First-principles data

- hexagonal zinc silicon nitride (#187): SevenNet-0 (machine-learned potential) bulk modulus 193 GPa
- ilmenite-type magnesium metastannate: PBE bulk modulus 140 GPa
- trigonal C6NbTa4Ti (#156): PET-OMat-S (machine-learned potential) bulk modulus 298 GPa
- AgCu5Sn2 (Pm): PET-OMAD-S (machine-learned potential) bulk modulus 109 GPa
- tetragonal CHfNW (#123): SevenNet-l3i5 (machine-learned potential) bulk modulus 273 GPa
- double perovskite Ba2NbO6Sc (#225): SevenNet-0+D3(BJ) (machine-learned potential) bulk modulus 146 GPa
- monoclinic Hg2SSe (#9): Stillinger-Weber (force field) bulk modulus 59 GPa
- B2 CuZn: PET-OMAD-S (machine-learned potential) bulk modulus 123 GPa; vs lab value: bulk modulus = 116.2 GPa (298 K, adiabatic)
- monoclinic NiPdSi4Ti2 (#6): PET-OMat-S (machine-learned potential) bulk modulus 125 GPa
- rhombohedral Bi2O6PbTi (#146): MACE-MPA-0+D3(BJ) (machine-learned potential) bulk modulus 78 GPa
- rhombohedral Ge3N8Si3 (#146): PET-MAD-S 1.6 (machine-learned potential) bulk modulus 244 GPa
- tetragonal CoFeIr6 (#123): MACE-MPA-0 (machine-learned potential) (remark: not the ground state) bulk modulus 326 GPa
- triclinic As12CrIr2LaMn (#2): SevenNet-0 (machine-learned potential) bulk modulus 117 GPa
- beta-tin nitride (#176): PET-MAD-S 1.6 (machine-learned potential) bulk modulus 115 GPa; vs lab value: Sn3N4 (γ, spinel, Fd-3m): bulk modulus = 149 GPa (equation of state)
- tetragonal CuLi2S2 (#82): PET-OMAD-S (machine-learned potential) bulk modulus 48 GPa
- orthorhombic GeSiTa2 (#47): PBEsol bulk modulus 184 GPa